First-principles data

crystal	space group	method	result
Sc2Mg3Co2	Cmmm	r²SCAN	scandium electric field gradient (V$_{zz}$) 2.54 ×10²¹ V/m²; Sc quadrupolar asymmetry parameter η$_{Q}$ 0.47; Sc quadrupolar coupling constant C$_{Q}$ (absolute value) 13.5 MHz; highest Sc NQR frequency 2.83 MHz; cobalt electric field gradient (V$_{zz}$) -3.59 ×10²¹ V/m²; Co quadrupolar asymmetry parameter η$_{Q}$ 0.41
Ni5PdZn6	Cmmm	r²SCAN	palladium electric field gradient (V$_{zz}$) 4.77 ×10²¹ V/m²; Pd quadrupolar asymmetry parameter η$_{Q}$ 0.08; Pd quadrupolar coupling constant C$_{Q}$ (absolute value) 76.2 MHz; highest Pd NQR frequency 22.8 MHz
Zn$_{2}$Pt$_{2}$MgSr	P$\bar{3}$m1, trigonal	r²SCAN	strontium electric field gradient (V$_{zz}$) -4.41 ×10²¹ V/m²; Sr quadrupolar asymmetry parameter η$_{Q}$ 0.00; Sr quadrupolar coupling constant C$_{Q}$ (absolute value) 32.5 MHz; highest Sr NQR frequency 5.42 MHz; magnesium electric field gradient (V$_{zz}$) 0.60 ×10²¹ V/m²; Mg quadrupolar asymmetry parameter η$_{Q}$ 0.00
double perovskite BaYMn₂O₆	No. 12	r2SCAN+U	manganese electric field gradient (V$_{zz}$) 0.58 ×10²¹ V/m²; Mn quadrupolar asymmetry parameter η$_{Q}$ 0.20; Mn quadrupolar coupling constant C$_{Q}$ (absolute value) 4.59 MHz; highest Mn NQR frequency 1.37 MHz
GaZn$_{4}$Au$_{2}$	C2/m, monoclinic	r²SCAN	gallium electric field gradient (V$_{zz}$) 4.93 ×10²¹ V/m²; Ga quadrupolar asymmetry parameter η$_{Q}$ 0.92; Ga quadrupolar coupling constant C$_{Q}$ (absolute value) 20.4 MHz; highest Ga NQR frequency 11.5 MHz
LaCu11Al	C2/m	r²SCAN	lanthanum electric field gradient (V$_{zz}$) -5.52 ×10²¹ V/m²; La quadrupolar asymmetry parameter η$_{Q}$ 0.60; La quadrupolar coupling constant C$_{Q}$ (absolute value) 27.5 MHz; highest La NQR frequency 5.67 MHz; aluminum electric field gradient (V$_{zz}$) -1.46 ×10²¹ V/m²; Al quadrupolar asymmetry parameter η$_{Q}$ 0.84
RhNi$_{2}$Zr	P4/mmm, tetragonal	r²SCAN	zirconium electric field gradient (V$_{zz}$) 0.90 ×10²¹ V/m²; Zr quadrupolar asymmetry parameter η$_{Q}$ 0.00; Zr quadrupolar coupling constant C$_{Q}$ (absolute value) 3.84 MHz; highest Zr NQR frequency 1.15 MHz; nickel electric field gradient (V$_{zz}$) 2.25 ×10²¹ V/m²; Ni quadrupolar asymmetry parameter η$_{Q}$ 0.36
ordered Cs$_{0.5}$Rb$_{0.5}$Se	P$\bar{6}$2m, hexagonal	r2SCAN+rVV10	cesium electric field gradient (V$_{zz}$) -0.35 ×10²¹ V/m²; Cs quadrupolar asymmetry parameter η$_{Q}$ 0.72; Cs quadrupolar coupling constant C$_{Q}$ (absolute value) 0.029 MHz; highest Cs NQR frequency 0.006 MHz; rubidium electric field gradient (V$_{zz}$) 0.85 ×10²¹ V/m²; Rb quadrupolar asymmetry parameter η$_{Q}$ 0.56
VK$_{3}$O$_{4}$	I$\bar{4}$2m, tetragonal	r²SCAN	vanadium electric field gradient (V$_{zz}$) 0.88 ×10²¹ V/m²; V quadrupolar asymmetry parameter η$_{Q}$ 0.00; V quadrupolar coupling constant C$_{Q}$ (absolute value) 1.10 MHz; highest V NQR frequency 0.236 MHz; oxygen electric field gradient (V$_{zz}$) 1.74 ×10²¹ V/m²; O quadrupolar asymmetry parameter η$_{Q}$ 0.59
P$_{4}$N$_{3}$Cl$_{11}$	R3, rhombohedral	r2SCAN+rVV10	nitrogen electric field gradient (V$_{zz}$) 6.06 ×10²¹ V/m²; N quadrupolar asymmetry parameter η$_{Q}$ 0.43; N quadrupolar coupling constant C$_{Q}$ (absolute value) 2.99 MHz; highest N NQR frequency 2.56 MHz
Al$_{3}$LiCs$_{2}$F$_{12}$	R$\bar{3}$m, rhombohedral	r²SCAN	cesium electric field gradient (V$_{zz}$) 1.16 ×10²¹ V/m²; Cs quadrupolar asymmetry parameter η$_{Q}$ 0.00; Cs quadrupolar coupling constant C$_{Q}$ (absolute value) 0.096 MHz; highest Cs NQR frequency 0.021 MHz; lithium electric field gradient (V$_{zz}$) -0.012 ×10²¹ V/m²; Li quadrupolar asymmetry parameter η$_{Q}$ 0.00
PbCaK$_{2}$Br$_{6}$	P2$_{1}$/c, monoclinic	r2SCAN+rVV10	potassium electric field gradient (V$_{zz}$) -0.89 ×10²¹ V/m²; K quadrupolar asymmetry parameter η$_{Q}$ 0.63; K quadrupolar coupling constant C$_{Q}$ (absolute value) 1.29 MHz; highest K NQR frequency 0.687 MHz; calcium electric field gradient (V$_{zz}$) 0.40 ×10²¹ V/m²; Ca quadrupolar asymmetry parameter η$_{Q}$ 0.04
Al$_{2}$AgPd	P4/mmm, tetragonal	r²SCAN	aluminum electric field gradient (V$_{zz}$) -0.66 ×10²¹ V/m²; Al quadrupolar asymmetry parameter η$_{Q}$ 0.83; Al quadrupolar coupling constant C$_{Q}$ (absolute value) 2.35 MHz; highest Al NQR frequency 0.639 MHz
In$_{5}$Mg$_{6}$Sb	P2/m, monoclinic	r²SCAN	antimony electric field gradient (V$_{zz}$) -7.39 ×10²¹ V/m²; Sb quadrupolar asymmetry parameter η$_{Q}$ 0.82; Sb quadrupolar coupling constant C$_{Q}$ (absolute value) 97.1 MHz; highest Sb NQR frequency 26.4 MHz
RhSc$_{2}$Si$_{3}$	Cm, monoclinic	r²SCAN	rhodium electric field gradient (V$_{zz}$) 3.66 ×10²¹ V/m²; Rh quadrupolar asymmetry parameter η$_{Q}$ 0.96
MnB$_{4}$	Immm, orthorhombic	r²SCAN	manganese electric field gradient (V$_{zz}$) -3.56 ×10²¹ V/m²; Mn quadrupolar asymmetry parameter η$_{Q}$ 0.28; Mn quadrupolar coupling constant C$_{Q}$ (absolute value) 28.4 MHz; highest Mn NQR frequency 8.39 MHz; boron electric field gradient (V$_{zz}$) 0.96 ×10²¹ V/m²; B quadrupolar asymmetry parameter η$_{Q}$ 0.96
In$_{4}$CdAs$_{4}$S	R3m, rhombohedral	r2SCAN+rVV10	cadmium electric field gradient (V$_{zz}$) -6.85 ×10²¹ V/m²; Cd quadrupolar asymmetry parameter η$_{Q}$ 0.00; sulfur electric field gradient (V$_{zz}$) 2.58 ×10²¹ V/m²; S quadrupolar asymmetry parameter η$_{Q}$ 0.00; S quadrupolar coupling constant C$_{Q}$ (absolute value) 4.34 MHz; highest S NQR frequency 2.17 MHz
AuAgY$_{2}$	P4/mmm, tetragonal	r²SCAN	yttrium electric field gradient (V$_{zz}$) 1.25 ×10²¹ V/m²; Y quadrupolar asymmetry parameter η$_{Q}$ 0.96; silver electric field gradient (V$_{zz}$) -1.99 ×10²¹ V/m²; Ag quadrupolar asymmetry parameter η$_{Q}$ 0.00
Cu$_{8}$Sc$_{3}$La	P3m1, trigonal	r²SCAN	lanthanum electric field gradient (V$_{zz}$) -3.60 ×10²¹ V/m²; La quadrupolar asymmetry parameter η$_{Q}$ 0.00; La quadrupolar coupling constant C$_{Q}$ (absolute value) 17.9 MHz; highest La NQR frequency 3.84 MHz
ordered W$_{0.5}$Mo$_{0.5}$Ge$_{2}$	P4/mmm, tetragonal	r²SCAN	tungsten electric field gradient (V$_{zz}$) -7.19 ×10²¹ V/m²; W quadrupolar asymmetry parameter η$_{Q}$ 0.00; molybdenum electric field gradient (V$_{zz}$) -2.76 ×10²¹ V/m²; Mo quadrupolar asymmetry parameter η$_{Q}$ 0.00; Mo quadrupolar coupling constant C$_{Q}$ (absolute value) 1.47 MHz; highest Mo NQR frequency 0.441 MHz
KAgMn2Br6	C2/c	r2SCAN+U+rVV10	potassium electric field gradient (V$_{zz}$) -1.16 ×10²¹ V/m²; K quadrupolar asymmetry parameter η$_{Q}$ 0.36; K quadrupolar coupling constant C$_{Q}$ (absolute value) 1.70 MHz; highest K NQR frequency 0.865 MHz; silver electric field gradient (V$_{zz}$) -9.37 ×10²¹ V/m²; Ag quadrupolar asymmetry parameter η$_{Q}$ 0.15
Tl-1212 Cu$_{2}$CaSr$_{2}$TlO$_{7}$	-	r²SCAN	calcium electric field gradient (V$_{zz}$) -2.33 ×10²¹ V/m²; Ca quadrupolar asymmetry parameter η$_{Q}$ 0.00; Ca quadrupolar coupling constant C$_{Q}$ (absolute value) 2.29 MHz; highest Ca NQR frequency 0.492 MHz; copper electric field gradient (V$_{zz}$) -9.33 ×10²¹ V/m²; Cu quadrupolar asymmetry parameter η$_{Q}$ 0.00
ZnCaTeO$_{5}$	C2/c, monoclinic	r²SCAN	calcium electric field gradient (V$_{zz}$) 5.60 ×10²¹ V/m²; Ca quadrupolar asymmetry parameter η$_{Q}$ 0.00; Ca quadrupolar coupling constant C$_{Q}$ (absolute value) 5.53 MHz; highest Ca NQR frequency 1.18 MHz; zinc electric field gradient (V$_{zz}$) 3.63 ×10²¹ V/m²; Zn quadrupolar asymmetry parameter η$_{Q}$ 0.34
MnSmSi	P4/nmm, tetragonal	r²SCAN	manganese electric field gradient (V$_{zz}$) 0.02 ×10²¹ V/m²; silicon electric field gradient (V$_{zz}$) 0.62 ×10²¹ V/m²; Si quadrupolar asymmetry parameter η$_{Q}$ 0.00
GaZn$_{2}$Au$_{2}$Sc	P$\bar{3}$m1, trigonal	r²SCAN	scandium electric field gradient (V$_{zz}$) -2.15 ×10²¹ V/m²; Sc quadrupolar asymmetry parameter η$_{Q}$ 0.00; Sc quadrupolar coupling constant C$_{Q}$ (absolute value) 11.5 MHz; highest Sc NQR frequency 2.46 MHz; zinc electric field gradient (V$_{zz}$) 5.47 ×10²¹ V/m²; Zn quadrupolar asymmetry parameter η$_{Q}$ 0.00
PdAuTeO6	C2/c	r²SCAN	tellurium electric field gradient (V$_{zz}$) -15.4 ×10²¹ V/m²; Te quadrupolar asymmetry parameter η$_{Q}$ 0.41
Ga$_{3}$Pt$_{2}$Mg$_{2}$	C2/m, monoclinic	r²SCAN	magnesium electric field gradient (V$_{zz}$) -1.73 ×10²¹ V/m²; Mg quadrupolar asymmetry parameter η$_{Q}$ 0.61; Mg quadrupolar coupling constant C$_{Q}$ (absolute value) 8.31 MHz; highest Mg NQR frequency 2.35 MHz
PdSrLiP$_{2}$	I$\bar{4}$m2, tetragonal	r²SCAN	lithium electric field gradient (V$_{zz}$) -0.02 ×10²¹ V/m²; strontium electric field gradient (V$_{zz}$) -0.20 ×10²¹ V/m²; Sr quadrupolar asymmetry parameter η$_{Q}$ 0.00; Sr quadrupolar coupling constant C$_{Q}$ (absolute value) 1.44 MHz; highest Sr NQR frequency 0.241 MHz; phosphorus electric field gradient (V$_{zz}$) 7.68 ×10²¹ V/m²
LaScIr2Al	I-4m2	r²SCAN	lanthanum electric field gradient (V$_{zz}$) 9.53 ×10²¹ V/m²; La quadrupolar asymmetry parameter η$_{Q}$ 0.00; La quadrupolar coupling constant C$_{Q}$ (absolute value) 47.5 MHz; highest La NQR frequency 10.2 MHz; scandium electric field gradient (V$_{zz}$) 2.27 ×10²¹ V/m²; Sc quadrupolar asymmetry parameter η$_{Q}$ 0.00
AcTlCs$_{2}$Cl$_{6}$	P2$_{1}$/c, monoclinic	r2SCAN+rVV10	cesium electric field gradient (V$_{zz}$) -2.78 ×10²¹ V/m²; Cs quadrupolar asymmetry parameter η$_{Q}$ 0.33; Cs quadrupolar coupling constant C$_{Q}$ (absolute value) 0.230 MHz; highest Cs NQR frequency 0.049 MHz; thallium electric field gradient (V$_{zz}$) 3.49 ×10²¹ V/m²; Tl quadrupolar asymmetry parameter η$_{Q}$ 0.39
AlHg$_{2}$CsSe$_{4}$	I222, orthorhombic	r2SCAN+rVV10	cesium electric field gradient (V$_{zz}$) 5.20 ×10²¹ V/m²; Cs quadrupolar asymmetry parameter η$_{Q}$ 0.07; Cs quadrupolar coupling constant C$_{Q}$ (absolute value) 0.431 MHz; highest Cs NQR frequency 0.092 MHz; aluminum electric field gradient (V$_{zz}$) 0.24 ×10²¹ V/m²; Al quadrupolar asymmetry parameter η$_{Q}$ 0.78
Pd$_{2}$RhLa$_{3}$	Cmmm, orthorhombic	r²SCAN	rhodium electric field gradient (V$_{zz}$) -1.01 ×10²¹ V/m²; Rh quadrupolar asymmetry parameter η$_{Q}$ 0.08